Relaxed structures from a DFT study of an ordered alloy with Be on 1 of 8 Ga sites in GaAs (F-43m); neutral Ga7BeAs8 cell of symmetry F-43m, in shear on (111) along [11-2]

They can include metastable forms, forms that only their symmetry keeps from distorting, and reference structures, such as a clean host or a free molecule. Many lattices were held, and may come from another functional.

The crystal with its guest (Ga7BeAs8), relaxed in r2SCAN with the lattice free:
{"group": "F-43m", "cell": {"a": 11.208}, "sites": [["As", "16e", 0.1182, 0.1182, 0.8818], ["As", "16e", 0.1257, 0.1257, 0.3743], ["Be", "4a", 0, 0, 0], ["Ga", "4b", 0, 0, 0.5], ["Ga", "24g", 0.0045, 0.25, 0.75]]}
